| Compound | Symmetry | System | experiment | Method | Result |
|---|---|---|---|---|---|
| ordered AlP0.75As0.25 | R3m | - | - | GGA-PBE | elastic constant C13 38.25 GPa; elastic constant C33 157.9 GPa; elastic constant C44 40.85 GPa; Poisson's ratio (Voigt–Reuss–Hill average) 0.253; Vickers hardness (empirical model) 6.982 GPa; isotropic aggregate VP 7.253 km s⁻¹ |
| RbYS2 (rubidium yttrium sulfide) | R-3m | - | - | GGA-PBEsol | elastic constant C13 26.33 GPa; elastic constant C33 83.43 GPa; elastic constant C44 28.25 GPa; Poisson's ratio (Voigt–Reuss–Hill average) 0.243; isotropic aggregate VP 4.760 km s⁻¹; vt (polycrystal) 2.773 km s⁻¹ |
| Ru3Cu intermetallic | P-6m2 | - | - | r²SCAN | elastic constant C13 156.1 GPa; elastic constant C33 446.2 GPa; elastic constant C44 92.47 GPa; Poisson's ratio (Voigt–Reuss–Hill average) 0.294; isotropic aggregate VP 6.174 km s⁻¹; vt (polycrystal) 3.333 km s⁻¹ |
| Ag2InAu intermetallic | P4/mmm | - | - | GGA-PBEsol | elastic constant C13 95.78 GPa; elastic constant C33 135.1 GPa; elastic constant C44 34.02 GPa; Drude plasma energy ħω_p averaged over directions 8.315 eV; ωp (basal plane) 8.541 eV; ωp ∥ c 7.844 eV |
| YInN2 (yttrium indium nitride) | R-3m | - | - | GGA-PBEsol | elastic constant C13 92.99 GPa; elastic constant C33 316.3 GPa; elastic constant C44 87.55 GPa; Poisson's ratio (Voigt–Reuss–Hill average) 0.258; isotropic aggregate VP 6.511 km s⁻¹; vt (polycrystal) 3.718 km s⁻¹ |
| ordered Ga0.75Al0.25P | R3m | - | - | GGA-PBEsol | elastic constant C13 41.90 GPa; elastic constant C33 173.4 GPa; elastic constant C44 45.35 GPa; Poisson's ratio (Voigt–Reuss–Hill average) 0.250; Vickers hardness (empirical model) 7.746 GPa; isotropic aggregate VP 6.449 km s⁻¹ |
| MoTaW2 intermetallic | P4/mmm | - | - | r²SCAN | elastic constant C13 175.8 GPa; elastic constant C33 483.8 GPa; elastic constant C44 110.0 GPa; Drude plasma energy ħω_p averaged over directions 6.812 eV; ωp (basal plane) 6.757 eV; ωp ∥ c 6.921 eV |
| Ga3P2As | P3m1 | - | - | GGA-PBEsol | elastic constant C13 37.03 GPa; elastic constant C33 163.5 GPa; elastic constant C44 43.90 GPa; Poisson's ratio (Voigt–Reuss–Hill average) 0.241; Vickers hardness (empirical model) 7.476 GPa; isotropic aggregate VP 5.629 km s⁻¹ |
| ZrWC2 | P-6m2 | - | - | GGA-PBEsol | elastic constant C13 166.2 GPa; elastic constant C33 621.1 GPa; elastic constant C44 118.3 GPa; Poisson's ratio (Voigt–Reuss–Hill average) 0.281; isotropic aggregate VP 6.846 km s⁻¹; vt (polycrystal) 3.776 km s⁻¹ |
| otavite (cadmium carbonate) | R-3c | - | - | GGA-PBEsol | elastic constant C13 78.95 GPa; elastic constant C33 101.7 GPa; elastic constant C44 34.94 GPa; Poisson's ratio (Voigt–Reuss–Hill average) 0.347; isotropic aggregate VP 5.486 km s⁻¹; vt (polycrystal) 2.652 km s⁻¹ |
| GaB2N2P | I-4m2 | +3.6% biaxial strain in the (001) plane | - | GGA-PBEsol | elastic constant C13 115.6 GPa; elastic constant C33 340.3 GPa; elastic constant C44 141.1 GPa; total energy per atom referenced to zero strain 28.34 meV/atom; average in-plane stress (tensile positive) 12.67 GPa; Poisson's ratio (Voigt–Reuss–Hill average) 0.194 |
| BaAlSiH | P3m1 | - | - | GGA-PBEsol | elastic constant C13 27.55 GPa; elastic constant C33 63.89 GPa; elastic constant C44 44.81 GPa; Poisson's ratio (Voigt–Reuss–Hill average) 0.192; isotropic aggregate VP 5.242 km s⁻¹; vt (polycrystal) 3.236 km s⁻¹ |
| ordered Mg0.5Zn0.5Se | R3m | - | - | GGA-PBEsol | elastic constant C13 35.77 GPa; elastic constant C33 97.11 GPa; elastic constant C44 15.95 GPa; Poisson's ratio (Voigt–Reuss–Hill average) 0.339; isotropic aggregate VP 4.393 km s⁻¹; vt (polycrystal) 2.170 km s⁻¹ |
| lead titanate | P4mm | at 8 GPa | PbTiO3 (P4mm) at ambient pressure: C13 = 99 GPa (single crystal, Brillouin scattering), C33 = 70 GPa (single crystal, Brillouin scattering), C44 = 71 GPa (single crystal, Brillouin scattering); PbTiO3 (perovskite, P4mm) at ambient pressure: Poisson's ratio = 0.2 (ceramic, approximate) | GGA-PBEsol | elastic constant C13 125.9 GPa; elastic constant C33 208.9 GPa; elastic constant C44 67.70 GPa; Poisson's ratio (Voigt–Reuss–Hill average) 0.307; isotropic aggregate VP 5.790 km s⁻¹; vt (polycrystal) 3.056 km s⁻¹ |
| InAl2P2As | I-4m2 | - | - | GGA-PBEsol | elastic constant C13 57.76 GPa; elastic constant C33 107.8 GPa; elastic constant C44 50.68 GPa; Poisson's ratio (Voigt–Reuss–Hill average) 0.280; Vickers hardness (empirical model) 5.858 GPa; isotropic aggregate VP 5.849 km s⁻¹ |
| BeZnS2 (beryllium zinc sulfide) | P3m1 | - | - | GGA-PBEsol | elastic constant C13 45.95 GPa; elastic constant C33 192.4 GPa; elastic constant C44 38.01 GPa; Poisson's ratio (Voigt–Reuss–Hill average) 0.279; isotropic aggregate VP 6.484 km s⁻¹; vt (polycrystal) 3.591 km s⁻¹ |
| NiAs-type PtSb | - | - | - | AM05 | elastic constant C13 103.2 GPa; elastic constant C33 250.2 GPa; elastic constant C44 30.09 GPa; Poisson's ratio (Voigt–Reuss–Hill average) 0.396; isotropic aggregate VP 3.726 km s⁻¹; vt (polycrystal) 1.547 km s⁻¹ |
| MgGeO2 | R-3m | - | - | GGA-PBEsol | elastic constant C13 97.12 GPa; elastic constant C33 278.8 GPa; elastic constant C44 54.62 GPa; Poisson's ratio (Voigt–Reuss–Hill average) 0.300; isotropic aggregate VP 6.842 km s⁻¹; vt (polycrystal) 3.660 km s⁻¹ |
| ordered Ta0.5Nb0.5C | P-6m2 | - | - | GGA-PBEsol | elastic constant C13 146.1 GPa; elastic constant C33 745.5 GPa; elastic constant C44 66.75 GPa; Drude plasma energy ħω_p averaged over directions 5.400 eV; ωp (basal plane) 5.745 eV; ωp ∥ c 4.634 eV |
| ordered Sc0.5In0.5N | R-3m | - | - | GGA-PBEsol | elastic constant C13 101.6 GPa; elastic constant C33 358.0 GPa; elastic constant C44 85.69 GPa; Poisson's ratio (Voigt–Reuss–Hill average) 0.263; isotropic aggregate VP 7.219 km s⁻¹; vt (polycrystal) 4.095 km s⁻¹ |
| ordered Cd0.5Zn0.5Te | P-4m2 | - | - | GGA-PBEsol | elastic constant C13 37.98 GPa; elastic constant C33 61.69 GPa; elastic constant C44 24.67 GPa; Poisson's ratio (Voigt–Reuss–Hill average) 0.324; isotropic aggregate VP 3.466 km s⁻¹; vt (polycrystal) 1.770 km s⁻¹ |
| NbGa2 | P6/mmm | - | - | GGA-PBEsol | elastic constant C13 95.22 GPa; elastic constant C33 288.4 GPa; elastic constant C44 91.31 GPa; Poisson's ratio (Voigt–Reuss–Hill average) 0.375 |
| Al3SbAs2 | I-4m2 | - | - | GGA-PBEsol | elastic constant C13 49.10 GPa; elastic constant C33 94.99 GPa; elastic constant C44 44.58 GPa; Poisson's ratio (Voigt–Reuss–Hill average) 0.272; Vickers hardness (empirical model) 5.275 GPa; isotropic aggregate VP 5.340 km s⁻¹ |
| NiAs-type palladium antimonide | - | - | - | r²SCAN | elastic constant C13 82.79 GPa; elastic constant C33 177.4 GPa; elastic constant C44 44.62 GPa; Drude plasma energy ħω_p averaged over directions 6.845 eV; ωp (basal plane) 6.866 eV; ωp ∥ c 6.804 eV |